Simulation summary

1. GaAlInScO6 (R3): rSCAN (remark: doubtful: it includes the strain energy of another functional's geometry) excess enthalpy over a mechanical mixture of R3 ScInAl2O6 and R3 ScInGa2O6 6.570 meV per atom